Computed values

interstitial hydrogen in low-density amorphous InGaZnO4 (5.53 g/cm³), per-site values, averaged by hybrid DFT (HSE06) (remark: a learned potential made the glass; not checked against measurements; leaves out levels buried in the valence band, so may be too shallow; some of its traps are shallow in r2SCAN, and may ionise in a larger cell) → filled Kohn-Sham defect level relative to the conduction band minimum (charge -1, as a hydroxyl beside two trapped electrons) -1.02 eV